| formula | system | theory | remark | result |
|---|---|---|---|---|
| amorphous 4:2:3 indium-gallium-zinc oxide | O atom (bonded to 2 In and 2 Zn at 2.01 to 2.17 Å), defect-free, quenched sample 5 | HSE06 on r²SCAN geometries | such values missed their lab check; a learned potential made the glass | nuclear quadrupole coupling constant C_Q of ¹⁷O 3.41 MHz |
| amorphous InGaZnO4 of low density (5.53 g/cm³) | O atom (bonded to 3 In and 1 Ga; 3.34 Å from the defect) at an O vacancy (charge +2; the missing O was bonded to 3 In and 1 Ga; nearest metals Ga at 2.1 Å, In at 2.3 Å, In at 2.6 Å, In at 2.6 Å and Ga at 3.3 Å) | LAK on r²SCAN geometries | such values missed their lab check; a learned potential made the glass; includes a lasting rearrangement of the glass | nuclear quadrupole coupling constant C_Q of ¹⁷O -1.94 MHz |
| amorphous 1:1:2 indium-gallium-zinc oxide | O atom (neighbours Zn at 1.94 Å (which has 3 O), Zn at 1.96 Å (4 O), Zn at 2.11 Å (4 O), Zn at 2.26 Å (4 O); 2.72 Å from the defect) at an O vacancy (charge 0; the missing O was bonded to 1 In, 1 Ga and 2 Zn; nearest metals Ga at 1.7 Å, Zn at 1.7 Å, In at 1.8 Å, Zn at 2.3 Å and In at 3.4 Å) | DFT (r2SCAN) | such values missed their lab check; a learned potential made the glass | nuclear quadrupole coupling constant C_Q of ¹⁷O 1.91 MHz; EFG tensor asymmetry 0.74 |
| amorphous 1:3:2 indium-gallium-zinc oxide | O atom (bonded to 1 In and 2 Ga; 3.19 Å from the defect) at interstitial H (charge -1; as a hydroxyl; nearest metals Ga at 2.4 Å, Zn at 2.7 Å, Ga at 2.9 Å, In at 3.1 Å and In at 3.2 Å) | LAK on r²SCAN geometries | such values missed their lab check; a learned potential made the glass; metals trap two of the electrons, and in HSE06 such forms are almost never as stable as charge +1; includes a lasting rearrangement of the glass | nuclear quadrupole coupling constant C_Q of ¹⁷O 2.48 MHz |
| amorphous 2:1:1 indium-gallium-zinc oxide | O atom (bonded to 2 In and 1 Ga at 1.86 to 2.18 Å), defect-free, quenched sample 6 | LAK on r²SCAN geometries | such values missed their lab check; a learned potential made the glass | nuclear quadrupole coupling constant C_Q of ¹⁷O 4.55 MHz |
| amorphous In-Zn oxide (In:Zn = 1:3) | O atom (bonded to 4 Zn; 3.25 Å from the defect) at interstitial H (charge -1; as a hydroxyl; nearest metals Zn at 2.2 Å, Zn at 2.4 Å, Zn at 2.4 Å, Zn at 2.4 Å and Zn at 2.4 Å) | LAK on r²SCAN geometries | such values missed their lab check; a learned potential made the glass; it may ionize in a larger cell; metals trap two of the electrons, and in HSE06 such forms are almost never as stable as charge +1 | nuclear quadrupole coupling constant C_Q of ¹⁷O 1.95 MHz |
| amorphous 2:1:2 indium-gallium-zinc oxide | O atom (bonded to 3 In and 1 Ga; 3.46 Å from the defect) at interstitial H (charge +1; as a hydroxyl; nearest metals In at 2.6 Å, In at 2.7 Å, Zn at 2.7 Å, Zn at 2.8 Å and Zn at 3.0 Å) | LAK on r²SCAN geometries | such values missed their lab check; a learned potential made the glass; the sign means little, as η is near 1 | nuclear quadrupole coupling constant C_Q of ¹⁷O 1.81 MHz |
| amorphous 4:1:1 indium-gallium-zinc oxide | O atom (bonded to 3 In and 1 Ga; 2.46 Å from the defect) at an O vacancy holding one H (charge -1; as H on metal; the missing O was bonded to 4 In; nearest metals Ga at 1.7 Å, In at 1.7 Å, In at 1.8 Å, In at 3.2 Å and Zn at 3.6 Å) | DFT (r2SCAN) | such values missed their lab check; a learned potential made the glass; it may ionize in a larger cell; metals trap two of the electrons, and in HSE06 such forms are almost never as stable as charge +1 | nuclear quadrupole coupling constant C_Q of ¹⁷O 4.49 MHz; EFG tensor asymmetry 0.57 |